Computed values

With r2SCAN ΔSCF on r2SCAN+rVV10 geometries, we obtain for an O atom (bonded to H and C; donating an H bond to O) of intact adsorbed acetylacetone (enol) on (001)-oriented monoclinic HfO2 after surface hydroxylation (7.6 × 10¹⁴ OH/cm² in bridging sites) (at a coverage of 0.95/nm²) (remark: not checked against measurements; at best metastable, as a reacted form is lower) a core-level O 1s binding-energy shift (relative to O bonded to H and C in gaseous Hacac) of -0.67 eV, an initial-state part of the O 1s shift (relative to O bonded to H and C in gaseous Hacac) of 0.68 eV and a final-state (screening) part of the O 1s shift (relative to O bonded to H and C in gaseous Hacac) of -1.35 eV.
Calculations on the boron-manganese pair (B(Ga)–Mn(Ga)) in wurtzite gallium nitride (P63mc, #186) (charge +1, spin 3/2, about C1 symmetry, nucleus: Mn with 4 N at 1.87 to 1.94 Å, part of the defect and with the most spin) with PBEsol on HSE06 geometries (remark: transition-metal guests' couplings missed their lab check; the orbital term is left out, and may be large) yield an isotropic ⁵⁵Mn hyperfine coupling a of -81.8 MHz and an axial ⁵⁵Mn hyperfine coupling b (A∥ = a + 2b) of -23.9 MHz.
Calculations on pentatungsten trisilicide (I4/mcm, #140) (W5Si3 structure, under uniaxial tensile stress along [110]) with r²SCAN yield a transverse strain (perpendicular to the load and to [001], at 1% tensile strain) of -0.3 %, a transverse strain (perpendicular to the load and to [001], at 2.5% tensile strain) of -0.7 %, a transverse strain (perpendicular to the load and to [001], at 5% tensile strain) of -1.4 %, a transverse strain (perpendicular to the load and to [001], at 7.5% tensile strain) of -2.0 % and a transverse strain (perpendicular to the load and to [001], at 10% tensile strain) of -2.7 %.
With rev-vdW-DF2, we obtain for the elementary step *SiClI2 → *SiI2 + *Cl on the Ni/Si-terminated (010) facet of NiSi in the cell setting with b < a < c a Cl-Si distance in the transition state (breaking bond) of 3.07 Å, a magnitude of the transition state's imaginary frequency (rigid slab) of 18 cm-1, a net Bader charge on the adsorbate in the transition state of -0.57 e and a zero-point correction to the forward barrier of -0.02 eV.
With r2SCAN+rVV10, we obtain for the etch step (*Ge)Ge(OH)3 + H2O(g) → *GeH + Ge(OH)4(g) (H2O breaking the last Ge-Ge back bond; once the site has reacted with 2 H2O) on H-terminated Ge(100)-(2×1) (one H per dimer atom) (in-plane cell area of 1.28 nm²) (remark: its k-points omit Γ, so the gap may be too wide) a calculated gap of the thin slab with its surface states (before the step) of 1.49 eV and a calculated gap of the thin slab with its surface states (at the transition state) of 1.35 eV.
With LAK on r2SCAN geometries, we obtain for an O atom (bonded to 1 In, 2 Ga and 1 Zn; 3.14 Å from the defect) at interstitial H (charge -1; as H on metal; nearest metals Zn at 1.7 Å, Ga at 1.7 Å, Zn at 2.6 Å, Ga at 3.2 Å and In at 3.3 Å) in amorphous In-Ga-Zn oxide (In:Ga:Zn = 1:1:2) (remark: such values missed their lab check; a learned potential made the glass; usually not the lowest form at this charge; includes a lasting rearrangement of the glass) a quadrupole coupling C_Q of ¹⁷O of 2.58 MHz.
With harmonic transition-state theory on RPBE//rev-vdW-DF2, we obtain for HCOOH* → HCO* + OH* on iridium(211) with a preadsorbed acac layer of 1.6 acac per nm² (1.82 nm² cell, acac: acetylacetonate) (remark: the layer has a lower arrangement that the search missed; counts from the reactant's rearranged layer; the top may be too high, as its layer is in a higher form than the reactant's; the search may have missed a lower arrangement of the layer) a log10 of the backward rate constant in s⁻¹ (300 °C, per site at unit coverages) of -2.4.
With HSE06, we obtain for Zn on Sn's site in rutile SnO2 (P42/mnm) (net spin 3 μB at charge +1 and 2 μB at charge 0) (remark: the same atoms are lower as another defect; such values missed their lab check) a relaxation energy (charge +1, from the geometry of charge 0) of 0.87 eV, a Huang Rhys factor (charge +1, from the geometry of charge 0) of 27, an effective phonon energy (charge +1, along the +1/0 configuration coordinate) of 25 meV, a relaxation energy (charge 0, from the geometry of charge +1) of 1.11 eV, a Huang Rhys factor (charge 0, from the geometry of charge +1) of 32 and an effective phonon energy (charge 0, along the +1/0 configuration coordinate) of 29 meV.
With r²SCAN, we obtain for an O atom (bonded to 1 Ga and 2 Zn; to 1 Ga and 3 Zn without the defect; 2.78 Å from the defect) at interstitial H (charge -1; as a hydroxyl; nearest metals Zn at 2.3 Å, Zn at 2.3 Å, Zn at 2.6 Å, Zn at 2.7 Å and In at 2.8 Å) in amorphous InGaZnO_x (In/Ga/Zn molar ratio 1/3/6) (remark: such values missed their lab check; a learned potential made the glass; metals trap two of the electrons, and in HSE06 such forms are almost never as stable as charge +1) a quadrupole coupling C_Q of ¹⁷O of 4.37 MHz and a field-gradient asymmetry η of 0.26.
Calculations on interstitial boron in ordered Ga0.5Al0.5Sb (P-4m2, #115) (ordered alloy, chemical potentials referenced to the elemental phases) with rev-vdW-DF2 with HSE06 band edges (remark: a lower state may be missing; the guest may have taken a host atom's site; not checked against measurements) yield a formation energy with Fermi level in mid gap of 3.07 eV and a most stable charge with Fermi level in mid gap of 1 e.
With HSE06, we obtain for the bismuth-tellurium pair (Bi(Si)–Te(Si)) in diamond cubic silicon (total magnetization (μB): 0 for q = +1, 1 for q = 0) (remark: it has rearranged away from the named sites; depends on the cell's size) a mass-weighted displacement ΔQ between the charge states (+1/0) of 0.77 amu^½ Å and a largest displacement of an atom between the charge states (+1/0) of 0.05 Å.
With PBEsol ΔSCF on HSE06 geometries, we obtain for an O atom (bonded to 1 H at 0.98 Å and 2 Ga at 1.86 to 1.90 Å; bonded to the added H; 4.2 Å into the amorphous InGaZnO4 from the interface) at a Ga vacancy with added 2 H (charge +2; spin moment 1 μB; 2.3 Å into the amorphous InGaZnO4 from the interface) in a stack of a-HfO2/a-InGaZnO4 stack (remark: atoms' shifts narrowly missed their lab check; one small model of the interface; includes a wider rearrangement of the stack; atoms move off their sites) an initial-state part of the O 1s shift (relative to the same atom without the defect) of 0.80 eV and a final-state (screening) part of the O 1s shift (relative to the same atom without the defect) of 0.64 eV.